Calculated properties

ordered Hf0.5Zr0.5VO4 (C222, No. 21) by DFT (PBEsol) → highest spin magnetic moment among all atomic sites 0.989 μB
NaCrO2 (C2/m, No. 12), +3% uniaxial strain along [001] by DFT (PBE) → highest spin magnetic moment among all atomic sites 2.986 μB
LiMnF3 (P6322, No. 182) by r2SCAN meta-GGA (remark: not the ground state) → highest spin magnetic moment among all atomic sites 4.329 μB
Gd2CuO4 (I4/mmm, No. 139) by DFT (PBEsol) → highest spin magnetic moment among all atomic sites 6.897 μB
ordered NaMnP0.25As0.75 (P4mm, No. 99) by r2SCAN meta-GGA → highest spin magnetic moment among all atomic sites 3.804 μB
HgCrV3O10 (C2/m) by PBE+U → highest spin magnetic moment among all atomic sites 1.540 μB
VFeP2S6 (C2, No. 5), +1% biaxial strain in the (001) plane by HSE06 hybrid DFT → highest spin magnetic moment among all atomic sites 3.476 μB
Sr3FeO4F (I4/mcm, No. 140) by PBE+U → highest spin magnetic moment among all atomic sites 4.150 μB